{"compound": "K3ICl2", "space_group": "P-3m1, No. 164", "method": "r2SCAN+rVV10", "nearest neighbours (K–Cl) [Å]": 3.15, "nearest neighbours (K–I) [Å]": 3.44}
{"compound": "ZrGa2", "space_group": "I41/amd", "method": "r2SCAN", "nearest neighbours (Ga–Ga) [Å]": 2.76, "nearest neighbours (Zr–Ga) [Å]": 2.79}
{"compound": "K3PrSb2O6", "space_group": "P-3m1, No. 164", "method": "r2SCAN", "nearest neighbours (Sb–O) [Å]": 1.93, "nearest neighbours (Pr–O) [Å]": 2.37, "nearest neighbours (K–O) [Å]": 2.87}
{"compound": "L21 Ni2MnGa", "method": "r2SCAN", "nearest neighbours (Ni–Ga) [Å]": 2.50, "nearest neighbours (Ni–Mn) [Å]": 2.50}
{"compound": "La2YZnTe5", "space_group": "Cmc21, No. 36", "method": "r2SCAN+rVV10", "nearest neighbours (Zn–Te) [Å]": 2.58, "nearest neighbours (Y–Te) [Å]": 3.05, "nearest neighbours (La–Te) [Å]": 3.26}
{"compound": "LiCmSiO4", "space_group": "P21/c, No. 14", "method": "r2SCAN", "nearest neighbours (Si–O) [Å]": 1.63, "nearest neighbours (Li–O) [Å]": 1.95, "nearest neighbours (Cm–O) [Å]": 2.34}
{"compound": "CuCoSe6", "space_group": "P-1, No. 2", "method": "r2SCAN", "nearest neighbours (Se–Se) [Å]": 2.33, "nearest neighbours (Co–Se) [Å]": 2.36, "nearest neighbours (Cu–Se) [Å]": 2.42}
{"compound": "Ca2PtO4", "space_group": "Imma, No. 74", "method": "r2SCAN", "nearest neighbours (Pt–O) [Å]": 2.04, "nearest neighbours (Ca–O) [Å]": 2.13}
{"compound": "Ba6Ge2O", "space_group": "P21/c, No. 14", "method": "r2SCAN", "nearest neighbours (Ba–O) [Å]": 2.73, "nearest neighbours (Ba–Ge) [Å]": 3.29}
{"compound": "C12H9BrN2O2S", "space_group": "P-1", "method": "r2SCAN+rVV10", "nearest neighbours (H–N) [Å]": 1.01, "nearest neighbours (C–H) [Å]": 1.08, "nearest neighbours (C–C) [Å]": 1.38, "nearest neighbours (C–N) [Å]": 1.38, "nearest neighbours (O–S) [Å]": 1.44, "nearest neighbours (C–Br) [Å]": 1.90}
{"compound": "K4SrNp3O12", "space_group": "Im-3m, No. 229", "method": "r2SCAN+U", "nearest neighbours (Np–O) [Å]": 1.91, "nearest neighbours (Sr–O) [Å]": 2.41, "nearest neighbours (K–O) [Å]": 3.05}
{"compound": "Tl2AgAlF6", "space_group": "Fm-3m, No. 225", "method": "r2SCAN", "nearest neighbours (Al–F) [Å]": 1.81, "nearest neighbours (Ag–F) [Å]": 2.43, "nearest neighbours (Tl–F) [Å]": 3.02}
{"compound": "LiCa3Si2N5", "space_group": "C2/c, No. 15", "method": "r2SCAN", "nearest neighbours (Si–N) [Å]": 1.71, "nearest neighbours (Li–N) [Å]": 2.00, "nearest neighbours (Ca–N) [Å]": 2.34}
{"compound": "Pd5AuAs2", "space_group": "Immm", "method": "r2SCAN", "nearest neighbours (Pd–As) [Å]": 2.46, "nearest neighbours (Pd–Au) [Å]": 2.85}
{"compound": "spherocobaltite (CoCO3)", "method": "r2SCAN+U", "nearest neighbours (C–O) [Å]": 1.29, "nearest neighbours (Co–O) [Å]": 2.11}
{"compound": "CaNpCl6", "space_group": "C2/m, No. 12", "method": "r2SCAN+rVV10", "nearest neighbours (Np–Cl) [Å]": 2.60, "nearest neighbours (Ca–Cl) [Å]": 2.72}
{"compound": "Co2FeGe", "space_group": "P4/mmm, No. 123", "method": "r2SCAN", "nearest neighbours (Co–Fe) [Å]": 2.47, "nearest neighbours (Co–Ge) [Å]": 2.50}
{"compound": "Ni2Bi3", "space_group": "R-3c, No. 167", "method": "r2SCAN", "nearest neighbours (Ni–Bi) [Å]": 2.65}
{"compound": "KYHg2F8", "space_group": "Pmmm", "method": "r2SCAN", "nearest neighbours (Y–F) [Å]": 2.24, "nearest neighbours (Hg–F) [Å]": 2.29, "nearest neighbours (K–F) [Å]": 2.51}
{"compound": "Ti4CoBi2", "space_group": "I4/mcm, No. 140", "method": "r2SCAN", "nearest neighbours (Co–Co) [Å]": 2.43, "nearest neighbours (Ti–Co) [Å]": 2.52, "nearest neighbours (Ti–Bi) [Å]": 2.93}
{"compound": "Ba2Pb2YCu3O8", "space_group": "P2221, No. 17", "method": "r2SCAN", "nearest neighbours (Cu–O) [Å]": 1.84, "nearest neighbours (Pb–O) [Å]": 2.18, "nearest neighbours (Y–O) [Å]": 2.40, "nearest neighbours (Ba–O) [Å]": 2.77}
{"compound": "La2Pt6As", "space_group": "C2/m, No. 12", "method": "r2SCAN", "nearest neighbours (Pt–As) [Å]": 2.51, "nearest neighbours (La–Pt) [Å]": 3.00}
{"compound": "Sm2PdO4", "space_group": "Cmce", "method": "r2SCAN", "nearest neighbours (Pd–O) [Å]": 2.05, "nearest neighbours (Sm–O) [Å]": 2.27}
{"compound": "Ag2ScCl5", "space_group": "Cmcm, No. 63", "method": "r2SCAN+rVV10", "nearest neighbours (Sc–Cl) [Å]": 2.40, "nearest neighbours (Ag–Cl) [Å]": 2.61}